With r2SCAN+rVV10, we obtain for Ag₃ZrBr₂Cl₆ (C2/m, no. 12) a wavelength (dip in reflectance) of 410 nm and a reflectance (dip in reflectance) of 12 %.

With r2SCAN+U shifted to the HSE06 gap, we obtain for RbNi₄(PO₄)₃ (Pnnm, no. 58) an onset of direct absorption at 1 per μm of 5.00 eV, a theoretical onset above band gap of 0.41 eV, an onset of direct absorption at 10 per μm of 5.47 eV, a direct absorption at 589 nm of 0.00 per μm and an efficiency of an ideal solar cell 0.5 μm thick by direct absorption of 0.0 %.

Calculations on MoGa₁₂Al₆ (R3̄, no. 148) with r²SCAN yield a permittivity at 633 nm (ε1) of -16 and a permittivity at 633 nm (ε2) of 36.

With r²SCAN, we obtain for Pd₅Zn₂Al (I4/mmm, no. 139) a nearest neighbours (Pd–Zn) of 2.60 Å, a nearest neighbours (Pd–Al) of 2.72 Å and a nearest neighbours (Pd–Pd) of 2.72 Å.

Calculations on PdO2 (P42/mnm) with r²SCAN yield a permittivity at 633 nm (ε1) of 7.4 and a permittivity at 633 nm (ε2) of 4.2.

With r²SCAN, we obtain for Cu5Au2Ge (I4/mmm) a resistivity times mean free path along worst axis of 10.6 ×10⁻¹⁶ Ω m².

With r²SCAN, we obtain for MgZrAg₂ (P4/mmm, no. 123) a formation energy of -0.1 eV per atom.

Calculations on AgPdTe₄ (C2/m, no. 12) with r2SCAN+rVV10 yield an elastic constant (C44) of 12.4 GPa, an elastic constant (C55) of 18.5 GPa, an elastic constant (C66) of 40.4 GPa, an elastic constant (C15) of -1.7 GPa, an elastic constant (C25) of -0.2 GPa and an elastic constant (C35) of -0.4 GPa.

With r²SCAN, we obtain for MnPt₅Sn (P4/mmm, no. 123) a magnetisation of 0.43 T and a spin polarisation at Fermi level of 12 %.

With r2SCAN+rVV10, we obtain for In₂Te₃ (diindium tritelluride) (Cm, no. 8) a mean electron effective mass of 0.26 electron masses. Experiment gives In2Te3 (α, cubic, F-43m) an electron mass of 0.7 m_e.

Calculations on Y₂ScInS₆ (R3, no. 146) with r2SCAN + spin-orbit coupling yield a valence split off energy of 0.10 eV, a valence spin splitting of 0.00 meV, a valence spin splitting coefficient α of 0.06 eV Å and a conduction spin splitting of 0.00 meV.

With r²SCAN, we obtain for ordered W₀.₂₅Mo₀.₇₅B (Amm2, no. 38) a formation energy of -0.5 eV per atom.